According to r2SCAN on r2SCAN+rVV10 geometries, the reaction Si-O + H2 → Si-H + H-O of one molecule with one Si-O bond in regular-density glassy SiO2 (structure created by bond switching) (mean over 3 typical bonds) (remark: barely checked against measurements; the glass is a bond-switching model; probably about 0.2 eV too low, to judge by coupled cluster on molecules) has a transition state energy E_TS (referenced to the free gas and pristine glass) of 2.78 eV and a ΔE‡ relative to the molecule's lowest minimum beside the bond of 2.71 eV.